Simulation summary

We ran r2SCAN with HSE06 band edges on Cr3Si on c-BN(110) (remark: this method failed its lab check) and found that its n-type SBH is 3.17 eV and its p-type SBH is 2.61 eV.

We ran r2SCAN with HSE06 band edges on a PtIn2 contact on GaSb (100) (remark: this method failed its lab check) and found that its n-type SBH is 0.31 eV and its p-type SBH is 0.23 eV.

We ran r2SCAN with hybrid band edges on the a-Nb0.6P0.4O2.5/GaN interface (remark: a learned potential made the glass) and found that its hole injection barrier is 1.398 eV.

When the crystalline Zr3Tc–a-Al2O3 interface is calculated with r²SCAN (remark: a learned potential made the glass), the electrode work function (WF) after interface cleavage is 3.340 eV and the work per unit area to separate the interface without relaxation is 3.554 J/m².

We ran r²SCAN on a Ni3Al contact on ZnO (0001) and found that its interfacial energy σ is 1.26 J/m².

We ran r²SCAN on a CoSi2 contact on CdSe (10-10) and found that its interfacial energy σ is 1.71 J/m².

We ran r2SCAN+rVV10 with HSE06 band edges on Sb (0001)/BP (110) and found that its n-type SBH is 0.98 eV.

We ran r2SCAN with HSE06 band edges on CoSn2 on AlN(000-1) (remark: this method failed its lab check) and found that its n-type SBH is 3.63 eV and its p-type SBH is 1.97 eV.

We ran r²SCAN on a PtSn2 contact on c-BN (110) and found that its interfacial energy σ is 3.45 J/m².

When TiB2 (10-11) grown on In2O3 (110) is calculated with r2SCAN+rVV10 (remark: this method failed a lab check: work of separation), the ideal work of separation is 2.51 J/m².

When a film of Ta4AlC3 (0001) on RbAgO (110) is calculated with r2SCAN+rVV10 with HSE06 band edges (remark: this method failed a lab check: a barrier's change between two metals on one substrate), the n-type SBH is 0.75 eV and the p-type SBH is 2.13 eV.

We ran r2SCAN+rVV10 on CuAlSe2 (110) deposited on Ga2AsP (112) [zincblende (110)], fit 2 (remark: not checked against measurements) and found that its VBO (film relative to the substrate) is 0.00 eV and its CBO (film relative to the substrate) is 0.13 eV.

We ran r²SCAN on an YNi contact on c-BN (001) and found that its interfacial energy σ is 2.37 J/m².

When the crystalline Ag3Ni–a-Al2O3 interface, interfacial oxygen 4.5 nm⁻² is calculated with r²SCAN (remark: a learned potential made the glass; this method failed its lab check), the EWF is 5.979 eV.

When the a-Al2Be2O5/GaN interface is calculated with r2SCAN with hybrid band edges (remark: a learned potential made the glass), the hole injection barrier is 1.729 eV.

We ran r2SCAN+rVV10 with HSE06 band edges on a film of TiSi2 (021) [Cmcm] on MgTe (10-10) (remark: this method failed a lab check: a barrier's change between two metals on one substrate) and found that its n-type SBH is 1.49 eV and its p-type SBH is 1.62 eV.

When a film of AcH2 (110) on ZnSe (110) is calculated with r2SCAN+rVV10 with HSE06 band edges (remark: this method failed a lab check: a barrier's change between two metals on one substrate), the n-type SBH is -0.06 eV and the p-type SBH is 2.40 eV.

We ran r2SCAN with HSE06 band edges on Lu3Si5 on ZnS(110) (remark: this method failed a lab check: a barrier's change between two contacts on one III–V crystal; this method failed a lab check: a barrier's change between two nitrides or other such compounds on Si or Ge) and found that its n-type SBH is 1.25 eV and its p-type SBH is 2.11 eV.

When an AuAl2 contact on GaN (0001) is calculated with r2SCAN with HSE06 band edges (remark: this method failed its lab check), the n-type SBH is 0.53 eV and the p-type SBH is 2.62 eV.

When the crystalline RuW–a-Al2O3 interface, interfacial oxygen 4.5 nm⁻² is calculated with r²SCAN (remark: a learned potential made the glass), the electrode work function (WF) after interface cleavage is 5.250 eV and the work per unit area to separate the interface without relaxation is 2.129 J/m².

When Ir (110) grown on KrF2 (101) is calculated with r2SCAN+rVV10, the minimum distance across the interface d_min is 1.91 Å and the interfacial dipole energy is -1.35 eV.

When the In0.9375Ga0.0625As0.75Sb0.25/In0.25Al0.75As0.1875Sb0.8125 interface grown on GaSb(001) is calculated with HSE06 with spin–orbit coupling, the CBO (second layer relative to the first layer) is 1.321 eV, the VBO (first layer relative to the second layer) is 0.020 eV, the theoretical band gap of the first layer is 0.074 eV and the theoretical band gap of the second layer is 1.416 eV.

We ran r2SCAN+rVV10 with HSE06 band edges on GdVO4 (110) deposited on BaSe (100) (remark: 4f levels left out) and found that its VBO (film relative to the substrate) is -2.74 eV and its CBO (film relative to the substrate) is -0.95 eV.

We ran r2SCAN with hybrid band edges on amorphous Tb0.7Hf0.3O1N0.43 on 4H-SiC (remark: a learned potential made the glass; 4f levels left out) and found that its hole injection barrier is 0.676 eV.